Computed values

NdVO3 (#2) was studied in r²SCAN+U shifted to the HSE06 gap, where its n at 589 nm along the indicatrix axis 32° from the crystallographic c axis equals 2.18, its refractive index for 589 nm light polarised at an angle of 52° to the a-axis equals 2.22 and its real part of the refractive index at 589 nm with the electric field 44° off the b axis equals 2.54.
Hf4NiAs (I422) was studied in r²SCAN, where its DOS at EF with SOC equals 1.03 per eV per atom.
Within r²SCAN, La3Y2NbN6 (#12) is found to have a ħω_p of 4.06 eV, an RMS Fermi velocity of 6.51 ×10⁵ m/s, a λ × ρ0 of 20.0 ×10⁻¹⁶ Ω m², a smallest principal plasma frequency of 4.01 eV, an ωp,max of 4.14 eV and a ρλ along the most favorable axis of 19.5 ×10⁻¹⁶ Ω m².
Within r²SCAN+rVV10, Sr5IrSnN2 (#123) is found to have an occupation n_5d per Ir atom of 7.7, an occupied Ir 5d band centre relative to EF of -3.05 eV, an occupation n_5s per Sn atom of 1.7, an occupied Sn 5s band centre relative to EF of -6.58 eV, an occupation n_5p per Sn atom of 4.4 and an occupied Sn 5p band centre relative to EF of -1.19 eV.